{"formula": "La₅PdAg₄", "sg": "P4/mmm", "xc": "r²SCAN", "5d-projected local density of states at the Fermi level per eV per lanthanum atom": 1.17, "4f-projected local density of states at the Fermi level per eV per lanthanum atom": 0.13, "4d-projected local density of states at the Fermi level per eV per palladium atom": 0.22, "4d-projected local density of states at the Fermi level per eV per silver atom": 0.076}
{"formula": "BaCaPd", "sg": "Pmma", "xc": "r2SCAN+rVV10", "5d-projected local density of states at the Fermi level per eV per barium atom": 0.50, "3d-projected local density of states at the Fermi level per eV per calcium atom": 0.12, "4d-projected local density of states at the Fermi level per eV per palladium atom": 0.038}
{"formula": "La₃ZnGe₂", "sg": "Pnma", "xc": "r²SCAN", "5d-projected local density of states at the Fermi level per eV per lanthanum atom": 0.66, "4f-projected local density of states at the Fermi level per eV per lanthanum atom": 0.057, "3d-projected local density of states at the Fermi level per eV per zinc atom": 0.009, "4s-projected local density of states at the Fermi level per eV per germanium atom": 0.012, "4p-projected local density of states at the Fermi level per eV per germanium atom": 0.15}
{"formula": "Ca₂Ir₂ZnSn₃", "sg": "Cm", "xc": "r²SCAN", "3d-projected local density of states at the Fermi level per eV per calcium atom": 0.29, "5d-projected local density of states at the Fermi level per eV per iridium atom": 0.44, "3d-projected local density of states at the Fermi level per eV per zinc atom": 0.013, "5s-projected local density of states at the Fermi level per eV per tin atom": 0.038, "5p-projected local density of states at the Fermi level per eV per tin atom": 0.38}
{"formula": "RhZnAl4", "sg": "I41/amd", "xc": "r²SCAN", "4d-projected local density of states at the Fermi level per eV per rhodium atom": 0.32, "3d-projected local density of states at the Fermi level per eV per zinc atom": 0.013, "3p-projected local density of states at the Fermi level per eV per aluminum atom": 0.36}
{"formula": "La₂CoAgGa", "sg": "P2₁/m", "xc": "r²SCAN", "5d-projected local density of states at the Fermi level per eV per lanthanum atom": 0.87, "4f-projected local density of states at the Fermi level per eV per lanthanum atom": 0.099, "3d-projected local density of states at the Fermi level per eV per cobalt atom": 0.56, "4d-projected local density of states at the Fermi level per eV per silver atom": 0.060, "4s-projected local density of states at the Fermi level per eV per gallium atom": 0.030, "4p-projected local density of states at the Fermi level per eV per gallium atom": 0.76}
{"formula": "Ti₃Pd₄Au", "sg": "Pmma", "xc": "r²SCAN", "3d-projected local density of states at the Fermi level per eV per titanium atom": 1.03, "4d-projected local density of states at the Fermi level per eV per palladium atom": 0.23, "5d-projected local density of states at the Fermi level per eV per gold atom": 0.11}
{"formula": "V2Fe3Ge", "sg": "P63/mmc", "xc": "r²SCAN", "3d-projected local density of states at the Fermi level per eV per vanadium atom": 1.31, "3d-projected local density of states at the Fermi level per eV per iron atom": 0.61, "4s-projected local density of states at the Fermi level per eV per germanium atom": 0.022, "4p-projected local density of states at the Fermi level per eV per germanium atom": 0.21}
{"formula": "Y2Co", "sg": "Pnma", "xc": "r²SCAN", "4d-projected local density of states at the Fermi level per eV per yttrium atom": 0.95, "3d-projected local density of states at the Fermi level per eV per cobalt atom": 0.76}
{"formula": "Sr₃Ag₃Al₂", "sg": "Pnma", "xc": "r²SCAN", "4d-projected local density of states at the Fermi level per eV per strontium atom": 0.59, "4d-projected local density of states at the Fermi level per eV per silver atom": 0.052, "3p-projected local density of states at the Fermi level per eV per aluminum atom": 0.78}
{"formula": "Pd₃Cu₃Zn₂", "sg": "Pmmm", "xc": "r²SCAN", "4d-projected local density of states at the Fermi level per eV per palladium atom": 0.17, "3d-projected local density of states at the Fermi level per eV per copper atom": 0.083, "3d-projected local density of states at the Fermi level per eV per zinc atom": 0.010}
{"formula": "ordered YSe₀.₇₅S₀.₂₅", "sg": "Cmmm", "xc": "r²SCAN", "4d-projected local density of states at the Fermi level per eV per yttrium atom": 0.63, "4p-projected local density of states at the Fermi level per eV per selenium atom": 0.064, "3p-projected local density of states at the Fermi level per eV per sulfur atom": 0.040}
{"formula": "Pd₇SnBi₂P₂", "sg": "I4/mmm", "xc": "r²SCAN", "4d-projected local density of states at the Fermi level per eV per palladium atom": 0.20, "5s-projected local density of states at the Fermi level per eV per tin atom": 0.036, "5p-projected local density of states at the Fermi level per eV per tin atom": 0.32, "6s-projected local density of states at the Fermi level per eV per bismuth atom": 0.040, "6p-projected local density of states at the Fermi level per eV per bismuth atom": 0.48, "3p-projected local density of states at the Fermi level per eV per phosphorus atom": 0.39}
{"formula": "Y₃Mg₃AuAl₂", "sg": "P6̄2m", "xc": "r²SCAN", "4d-projected local density of states at the Fermi level per eV per yttrium atom": 0.68, "5d-projected local density of states at the Fermi level per eV per gold atom": 0.031, "3p-projected local density of states at the Fermi level per eV per aluminum atom": 0.39}
{"formula": "HfPdCuAl", "sg": "F4̄3m", "xc": "r²SCAN", "5d-projected local density of states at the Fermi level per eV per hafnium atom": 0.71, "4d-projected local density of states at the Fermi level per eV per palladium atom": 0.18, "3d-projected local density of states at the Fermi level per eV per copper atom": 0.14, "3p-projected local density of states at the Fermi level per eV per aluminum atom": 0.27}
{"formula": "Sr2NiPdP2", "sg": "P-6m2", "xc": "r²SCAN", "4d-projected local density of states at the Fermi level per eV per strontium atom": 0.20, "3d-projected local density of states at the Fermi level per eV per nickel atom": 1.35, "4d-projected local density of states at the Fermi level per eV per palladium atom": 0.32, "3p-projected local density of states at the Fermi level per eV per phosphorus atom": 0.53}
{"formula": "MgCu₂Ga₃", "sg": "Immm", "xc": "r²SCAN", "3d-projected local density of states at the Fermi level per eV per copper atom": 0.081, "4s-projected local density of states at the Fermi level per eV per gallium atom": 0.070, "4p-projected local density of states at the Fermi level per eV per gallium atom": 0.33}
{"formula": "Pd₈Sn₂Te", "sg": "I4/mmm", "xc": "r²SCAN", "4d-projected local density of states at the Fermi level per eV per palladium atom": 0.30, "5s-projected local density of states at the Fermi level per eV per tin atom": 0.067, "5p-projected local density of states at the Fermi level per eV per tin atom": 0.35, "5s-projected local density of states at the Fermi level per eV per tellurium atom": 0.034, "5p-projected local density of states at the Fermi level per eV per tellurium atom": 0.67}
{"formula": "AuGaSn3", "sg": "C2/c", "xc": "r²SCAN", "5d-projected local density of states at the Fermi level per eV per gold atom": 0.095, "4s-projected local density of states at the Fermi level per eV per gallium atom": 0.10, "4p-projected local density of states at the Fermi level per eV per gallium atom": 0.28, "5s-projected local density of states at the Fermi level per eV per tin atom": 0.083, "5p-projected local density of states at the Fermi level per eV per tin atom": 0.42}
{"formula": "RuCuSb₆", "sg": "C2/m", "xc": "r2SCAN+rVV10", "4d-projected local density of states at the Fermi level per eV per ruthenium atom": 0.53, "3d-projected local density of states at the Fermi level per eV per copper atom": 0.22, "5s-projected local density of states at the Fermi level per eV per antimony atom": 0.054, "5p-projected local density of states at the Fermi level per eV per antimony atom": 0.29}
{"formula": "ScHfIrZn", "sg": "F-43m", "xc": "r²SCAN", "3d-projected local density of states at the Fermi level per eV per scandium atom": 0.38, "5d-projected local density of states at the Fermi level per eV per hafnium atom": 0.61, "5d-projected local density of states at the Fermi level per eV per iridium atom": 0.22, "3d-projected local density of states at the Fermi level per eV per zinc atom": 0.011}
{"formula": "SiTeSe", "sg": "C2/m", "xc": "r2SCAN+rVV10", "3p-projected local density of states at the Fermi level per eV per silicon atom": 0.024, "5s-projected local density of states at the Fermi level per eV per tellurium atom": 0.007, "5p-projected local density of states at the Fermi level per eV per tellurium atom": 0.93, "4p-projected local density of states at the Fermi level per eV per selenium atom": 0.045}
{"formula": "MnAlO₄", "sg": "I4₁md", "xc": "r2SCAN+U", "3d-projected local density of states at the Fermi level per eV per manganese atom": 0.17, "3p-projected local density of states at the Fermi level per eV per aluminum atom": 0.007, "2p-projected local density of states at the Fermi level per eV per oxygen atom": 0.42}
{"formula": "Ba₂Pd₆GeB", "sg": "R3̄m", "xc": "r²SCAN", "5d-projected local density of states at the Fermi level per eV per barium atom": 0.44, "4d-projected local density of states at the Fermi level per eV per palladium atom": 0.31, "4s-projected local density of states at the Fermi level per eV per germanium atom": 0.027, "4p-projected local density of states at the Fermi level per eV per germanium atom": 0.94, "2p-projected local density of states at the Fermi level per eV per boron atom": 0.59}
{"formula": "Pd₆PtGe₂", "sg": "R3̄m", "xc": "r²SCAN", "4d-projected local density of states at the Fermi level per eV per palladium atom": 0.30, "5d-projected local density of states at the Fermi level per eV per platinum atom": 0.57, "4s-projected local density of states at the Fermi level per eV per germanium atom": 0.078, "4p-projected local density of states at the Fermi level per eV per germanium atom": 0.35}
{"formula": "Sc₅Mg₃", "sg": "Cmmm", "xc": "r²SCAN", "3d-projected local density of states at the Fermi level per eV per scandium atom": 1.34}
{"formula": "CaEu₂NbO₆", "sg": "P2₁/c", "xc": "r²SCAN", "3d-projected local density of states at the Fermi level per eV per calcium atom": 0.011, "5d-projected local density of states at the Fermi level per eV per europium atom": 0.019, "4f-projected local density of states at the Fermi level per eV per europium atom": 4.96, "4d-projected local density of states at the Fermi level per eV per niobium atom": 0.031, "2p-projected local density of states at the Fermi level per eV per oxygen atom": 0.051}
{"formula": "LaZrNi2", "sg": "P4/mmm", "xc": "r²SCAN", "5d-projected local density of states at the Fermi level per eV per lanthanum atom": 1.04, "4f-projected local density of states at the Fermi level per eV per lanthanum atom": 0.13, "4d-projected local density of states at the Fermi level per eV per zirconium atom": 0.82, "3d-projected local density of states at the Fermi level per eV per nickel atom": 0.45}
{"formula": "Pd₈Zn₂As", "sg": "Immm", "xc": "r²SCAN", "4d-projected local density of states at the Fermi level per eV per palladium atom": 0.26, "3d-projected local density of states at the Fermi level per eV per zinc atom": 0.008, "4s-projected local density of states at the Fermi level per eV per arsenic atom": 0.049, "4p-projected local density of states at the Fermi level per eV per arsenic atom": 0.46}
{"formula": "TaCoRh", "sg": "P6₃/mmc", "xc": "r²SCAN", "5d-projected local density of states at the Fermi level per eV per tantalum atom": 0.29, "3d-projected local density of states at the Fermi level per eV per cobalt atom": 0.49, "4d-projected local density of states at the Fermi level per eV per rhodium atom": 0.54}
{"formula": "LaRu₂Ge₂B", "sg": "P4/mmm", "xc": "r²SCAN", "5d-projected local density of states at the Fermi level per eV per lanthanum atom": 0.64, "4f-projected local density of states at the Fermi level per eV per lanthanum atom": 0.11, "4d-projected local density of states at the Fermi level per eV per ruthenium atom": 0.47, "4s-projected local density of states at the Fermi level per eV per germanium atom": 0.032, "4p-projected local density of states at the Fermi level per eV per germanium atom": 0.23, "2p-projected local density of states at the Fermi level per eV per boron atom": 0.23}
{"formula": "Hf₂Ga₂Al", "sg": "Fdd2", "xc": "r²SCAN", "5d-projected local density of states at the Fermi level per eV per hafnium atom": 0.85, "4s-projected local density of states at the Fermi level per eV per gallium atom": 0.016, "4p-projected local density of states at the Fermi level per eV per gallium atom": 0.21, "3p-projected local density of states at the Fermi level per eV per aluminum atom": 0.13}